Computed values

Sc4PdAu3Ag4 [Imm2, orthorhombic] / r²SCAN / density of states within about 0.4 eV of the Fermi level: 0.397 states/eV per atom / highest zone-centre vibration of the computed cell: 242.7 cm⁻¹ / energy of mixing from ScAuAg and ScPdAg in the I4mm structure: -3.065 meV/atom
Zr6Ta3IrRh2 [Cmmm, orthorhombic] / HSEsol / density of states within about 0.4 eV of the Fermi level: 0.636 states/eV per atom / highest zone-centre vibration of the computed cell: 222.0 cm⁻¹
TiTaCu4 [Immm, orthorhombic] / HSE06 / density of states within about 0.4 eV of the Fermi level: 0.319 states/eV per atom
α-Ti2O3 / vdW-DF-cx / density of states within about 0.4 eV of the Fermi level: 0.583 states/eV per atom
Au2Cu [P-1, triclinic] / vdW-DF3-opt1 / density of states within about 0.4 eV of the Fermi level: 0.283 states/eV per atom
Au4In7Sn [P-43m, cubic] / HSE06 (remark: doubtful) / density of states within about 0.4 eV of the Fermi level: 0.279 states/eV per atom
Co2NiSi3P6 [C2, monoclinic], under 8 GPa / LDA / density of states within about 0.4 eV of the Fermi level: 0.441 states/eV per atom
Nb3MoS8 [R3m, rhombohedral], ε_biax = -3% in the (0001) plane / HSE06+D3(BJ) / density of states within about 0.4 eV of the Fermi level: 0.430 states/eV per atom / energy relative to the unstrained cell: 30.30 meV/atom / mean in-plane stress, positive in tension: -9.651 GPa
Mo2TiTe6 [R-3, rhombohedral] / HSE06 (remark: doubtful: a missing or small moment may come from starting with too little spin, or none) / density of states within about 0.4 eV of the Fermi level: 0.353 states/eV per atom
Pb3Si3Ge2 [Pmm2, orthorhombic] / WC / density of states within about 0.4 eV of the Fermi level: 0.220 states/eV per atom
Cu2GeSe3 [P31m, trigonal] / r²SCAN / density of states within about 0.4 eV of the Fermi level: 0.440 states/eV per atom / energy relative to the Imm2 structure: 81.59 meV/atom
BaZnGe [Cmcm] / r²SCAN+rVV10 / density of states within about 0.4 eV of the Fermi level: 0.283 states/eV per atom
Sc3Se2S [Cmcm, orthorhombic] / r²SCAN-L / density of states within about 0.4 eV of the Fermi level: 0.672 states/eV per atom / energy of mixing from ScS and ScSe in the P63/mmc structure: 8.426 meV/atom
La2YAlN [P4/mmm] / v2-sregTM / density of states within about 0.4 eV of the Fermi level: 0.522 states/eV per atom
AgAuAl2 [P4mm, tetragonal] / GGA-PBEsol / density of states within about 0.4 eV of the Fermi level: 0.267 states/eV per atom / highest zone-centre vibration of the computed cell: 317.2 cm⁻¹
NbRh2Sn [I4/mmm] / rSCAN / density of states within about 0.4 eV of the Fermi level: 0.611 states/eV per atom